Sr₃PuN₄ (Fmm2) by HSE06 with independent particles, at long wavelengths → static birefringence Δn (HSE06, IPA) 0.170, static refractive index (HSE06, independent-particle approximation) 2.49
epsilon-bismuth sesquioxide by HSE06 with independent particles, at long wavelengths → static birefringence Δn (HSE06, IPA) 0.108, static refractive index (HSE06, independent-particle approximation) 2.18; vs measured: Bi2O3 (cubic): refractive index 2.42 (at 589 nm)
Sr2GeO4 (Fd-3m) by HSE06 with independent particles, at long wavelengths → static birefringence Δn (HSE06, IPA) 0.000, static refractive index (HSE06, independent-particle approximation) 1.76